Computed values

Compound  Space group  Case  measured  Method  Remark  Result
W3Mo2  Fmmm  -  -  DFT-PBEsol  -  average volume per atom 15.6 A^3/atom
InGa3P4  P3m1  -  -  DFT-PBEsol  -  average volume per atom 21.4 A^3/atom
tetragonal ZrO2  -  -1% uniaxial strain along [001]  -  CHGNet 0.3.0 (machine-learned potential)  -  E_strain 0.710 meV/atom; longitudinal stress in uniaxial tension (+) or compression (−) -1.841 GPa
CdZn2S2Se  P3m1, #156  +1.2% biaxial strain in the (0001) plane  -  DFT-PBEsol  -  m_h* (harmonic average over directions) 0.295 mₑ; E_strain 1.987 meV/atom; avg. in-plane stress (+ = tension) 1.355 GPa
TlGeI3  R3m, #160  +1.6% uniaxial strain along [0001]  -  CHGNet 0.3.0 (machine-learned potential)  -  average volume per atom 57.1 A^3/atom
double perovskite Cs2NaScCl6  -  -  -  PET-OMat-S+D3(BJ) (machine-learned potential)  -  compression modulus 23 GPa
MgCuZn2O4  Pm, #6  -  -  RPBE  -  density of states within about 0.2 eV of the Fermi energy 0.442 states/eV per atom; spin polarization ratio near the Fermi energy -83.26 %; largest local magnetic moment (spin contribution) 0.557 Bohr magnetons
LaYAl2O6  I-42m, #121  +2.4% biaxial strain in the (001) plane  -  HSE06@PBE  -  computed direct gap E_g,dir 5.653 eV
WAsI  P-6m2, #187  -  -  DFT (LDA)  -  formation enthalpy 0.24 eV/atom
YScO3  P63/mmc  +3% biaxial strain in the (0001) plane  YScO3 (amorphous): band gap 6.0 eV (film)  DFT-HSE06  -  computed energy gap 4.85 eV
Nb  Im-3m  -  bulk modulus 170.2 GPa (298 K, isothermal)  DFT-PBE  -  compression modulus 172 GPa
VCoSi  F-43m  -3% biaxial strain in the (001) plane, other dimensions held  -  DFT-PBEsol  without LO-TO splitting  highest-frequency Γ mode without LO–TO splitting 418 cm-1